Simulation summary

| compound | symmetry | system | method | result |
|---|---|---|---|---|
| rhombohedral Sn$_{2}$GeSi$_{2}$ | R$\bar{3}$m, rhombohedral | (0001) biaxial strain, ε$_{∥}$ = +1.6%, ε$_{⊥}$ = 0 | LDA | density of states within about 0.2 eV of the Fermi energy 0.126 states/eV per atom; E$_{strained}$ − E$_{unstrained}$ 5.629 meV per atom; mean in-plane stress (negative in compression) 2.130 GPa |
| rhombohedral CaYS$_{2}$ | R$\bar{3}$m, rhombohedral | - | PET-OMat-S (machine-learned potential) | lowest zone-center optical phonon frequency (negative if imaginary) 155.4 cm-1 |
| tetragonal CGe$_{2}$Si$_{5}$ | I$\bar{4}$2m, tetragonal | [110]–[001] shear strain: +0.75% | GFN1-xTB (tight binding) | calculated bandgap energy 0.48 eV |
| trigonal ZnHg$_{2}$SeTe$_{2}$ | P3m1, trigonal | - | GGA-PBEsol | lowest zone-center optical phonon frequency (negative if imaginary) 21.35 cm-1; average lattice thermal conductivity at room temperature 1.458 W/m-K; c-axis lattice thermal conductivity at room temperature 1.266 W/m-K; average κ$_{L}$ at room temperature (isotopically pure) 1.466 W/m-K |
| tetragonal Ta$_{3}$Si$_{4}$ | I4/mmm, tetragonal | - | HSE | density of states within about 0.2 eV of the Fermi energy 0.319 states/eV per atom |
| rhombohedral MgCd$_{3}$S$_{2}$Se$_{2}$ | R3m, rhombohedral | (0001)-plane biaxial strain: +2% | r²SCAN | lowest zone-center optical phonon frequency (negative if imaginary) 39.76 cm-1 |
| cubic LiHfIrPb | F$\bar{4}$3m, cubic | - | PBEsol on HSE06 bands + spin-orbit coupling | electron mobility averaged over all directions at room temperature 185.6 cm2/V·s |
| 1T-hafnium diselenide | - | -0.8% [1$\bar{1}$00] uniaxial strain | rev-vdW-DF2 | E$_{strained}$ − E$_{unstrained}$ 0.597 meV per atom; longitudinal stress in uniaxial tension (+) or compression (−) -0.962 GPa |